- CaAu2Cd [Fm-3m], (110) surface, 7.3 Å film: r2SCAN (remark: doubtful) density of states within about 0.2 eV of the Fermi energy 0.368 states/eV per atom
- MoReS4 [C2/m]: PBE+D3(BJ) a-axis lattice constant 24.68 Å, b-axis length 3.115 Å, unit-cell edge length c 5.444 Å, ρ 6.674 g/cm³, nearest-neighbor distance averaged over all atoms 2.387 Å, cell angle beta (conventional cell) 102.6 deg
- N2NbTi [P-6m2], neutral Ti monovacancy, 36-atom cell, from the pure elements: PBE formation energy 2.75 eV
- MnNiP [Pnma], (010) face, 5.2 Å film: PBE nearest-neighbor distance averaged over all atoms 2.267 Å, geometric slab thickness excluding atomic radii 3.696 Å, smallest interatomic separation 2.175 Å
- WZ aluminium arsenide, (11-20) face, 4.0 Å film: PBEsol theoretical band gap 1.97 eV; vs lab value: bulk AlAs (F-43m): band gap 2.2 eV (0 K)
- TaWMo2 [Fm-3m], (110) surface, 6.7 Å film: r2SCAN+rVV10 (remark: doubtful: it includes the strain energy of another functional's geometry) γ_surf 3.54 J m⁻²
- InN5Sc4 [I4/mmm], (110) face, 6.8 Å film: r2SCAN+D3(BJ)-ATM theoretical band gap 1.37 eV
- O4RuW [Cmmm], (010) face, 10.3 Å film: PW91 theoretical band gap 0.00 eV
- ilmenite-type lithium metaniobate [R-3], (0001) face, 14.2 Å film: PBEsol EA 2.76 eV; vs lab value: LiNbO3 (R3c): electron affinity 1.5 eV
- BiSb3Te6 [Pm], atomically thin sheet, 2 layers: LDA ionisation energy 5.03 eV
- BiLi [P4/mmm], (110) face, 18.8 Å film: AM05 (remark: doubtful: the k-mesh, or the interpolation on it, may be too coarse) vacuum work function 3.63 eV
- GeSn [R-3m], (0001) face, 14.1 Å film, hydrogen-capped: PBEsol (remark: doubtful) density of states within about 0.2 eV of the Fermi energy 0.025 states/eV per atom
- monoclinic caustic soda [P21/m], (010) face, 5.1 Å film: r2SCAN geometric slab thickness excluding atomic radii 4.562 Å, smallest interatomic separation 0.960 Å
- WC-type niobium(III) nitride, (11-20) face, 8.8 Å film: optB88-vdW vacuum work function 4.42 eV; vs lab value: NbN (phase not stated): work function 3.92 eV
- Al2B3N5 [C2], neutral B vacancy (site 2 of 2), 30-atom cell: PBEsol average outward relaxation of the first-neighbor shell around the defect 0.213 Å, largest host-atom relaxation distance 0.269 Å
- GeN2OSi [Cc], (010) face, 11.4 Å film: PBE+D3(BJ) (remark: doubtful: it includes the strain energy of another functional's geometry) γ_surf 1.95 J m⁻²